DFT results

Compound & Space group & Case & measured & Method & Result \\
\hline
trigonal AuRh$_{2}$Sc$_{3}$ & No. 164 & - & - & PET-OMAD-S (machine-learned potential) & G$_{Hill}$ 34.99 GPa; VRH-averaged elastic modulus E 96.24 GPa; ω$_{max}$(Γ) of the simulation cell 253.9 cm⁻¹; ScRh–ScAu mixing energy (Pm-3m endmembers as reference) 45.1 meV atom⁻¹; Poisson's ratio ν$_{H}$ in the Hill approximation 0.375; longitudinal sound speed in the polycrystalline material 4.480 km s⁻¹ \\
cubic ordered PbSe$_{0.25}$S$_{0.75}$ & No. 221 & - & - & PET-OMAD-S (machine-learned potential) & G$_{Hill}$ 24.62 GPa; VRH-averaged elastic modulus E 63.99 GPa; ω$_{max}$(Γ) of the simulation cell 100.6 cm⁻¹; PbSe–PbS mixing energy (Fm-3m endmembers as reference) 8.498 meV atom⁻¹; Poisson's ratio ν$_{H}$ in the Hill approximation 0.300; longitudinal sound speed in the polycrystalline material 3.304 km s⁻¹ \\
tetragonal ordered Mg$_{0.5}$Zn$_{0.5}$O & No. 123 & under +3% shear between [001] and [100] & - & PBEsol & G$_{Hill}$ 95.86 GPa; VRH-averaged elastic modulus E 242.9 GPa; strain energy E$_{s}$ 2.986 meV atom⁻¹; shear stress τ 3.340 GPa; Poisson's ratio ν$_{H}$ in the Hill approximation 0.267 \\
zinc-blende CdSe & F-43m & at 4 GPa & CdSe (F-43m): Young's modulus 53 GPa (film, on GaSb (211)B substrate, nanoindentation); CdSe (P63mc) at ambient pressure: shear modulus 15.3 GPa & PBEsol & G$_{Hill}$ 12.50 GPa; VRH-averaged elastic modulus E 35.41 GPa; C$_{11}$ 78.85 GPa; C$_{12}$ 65.85 GPa; C$_{44}$ 19.34 GPa \\
YGaN2 & P3m1 & -0.75% biaxial strain in the (11-20) plane & - & PBEsol & G$_{Hill}$ 36.96 GPa; VRH-averaged elastic modulus E 101.5 GPa; strain energy E$_{s}$ 1.065 meV atom⁻¹; ⟨σ$_{∥}$⟩ (tension positive) -1.349 GPa; Poisson's ratio ν$_{H}$ in the Hill approximation 0.373 \\
B3 ZnO & - & -1.5% uniaxial deformation along [111] & unstrained ZnO (P63mc): shear modulus 45.5 GPa (298 K, isotropic average from single-crystal elastic constants), Young's modulus 120 GPa (303 K); unstrained ZnO (wurtzite, P63mc): Poisson's ratio 0.353 (Voigt average from measured single-crystal stiffnesses) & PBEsol & G$_{Hill}$ 38.18 GPa; VRH-averaged elastic modulus E 105.6 GPa; strain energy E$_{s}$ 1.618 meV atom⁻¹; uniaxial stress (+ tensile, − compressive) -2.378 GPa; Poisson's ratio ν$_{H}$ in the Hill approximation 0.383 \\
Al3Ag & Pm-3m & - & - & PET-OMAD-S (machine-learned potential) & G$_{Hill}$ 33.16 GPa; VRH-averaged elastic modulus E 88.70 GPa; ω$_{max}$(Γ) of the simulation cell 274.0 cm⁻¹; ΔE$_{mix}$ vs. Fm-3m Al and Fm-3m Ag 27.16 meV atom⁻¹; Poisson's ratio ν$_{H}$ in the Hill approximation 0.337; longitudinal sound speed in the polycrystalline material 5.308 km s⁻¹ \\
NiAs-type ScTe & P63/mmc & - & - & PET-OMAD-S (machine-learned potential) & G$_{Hill}$ 26.04 GPa; VRH-averaged elastic modulus E 68.72 GPa; C$_{11}$ 87.23 GPa; C$_{12}$ 36.02 GPa; C$_{13}$ 67.31 GPa; C$_{33}$ 89.40 GPa \\